Computed values

## Nb5TiC3 (P31m, no. 157)
SevenNet-0 (machine-learned potential) results
remark: doubtful: the cell and its end members may not have kept one structure
excess enthalpy over a mechanical mixture of P-3m1 Nb2C and P-3m1 Ti2C: -11.02 meV/atom